When an adsorbed Mn monomer on compressively strained Cu(100) (3%, biaxial) is calculated with DFT-PBEsol (remark: the same calculation in r2SCAN+rVV10 missed its lab check on metal adatoms), the adsorption energy referenced to the isolated gas-phase atom (negative if bound) is -3.036 eV.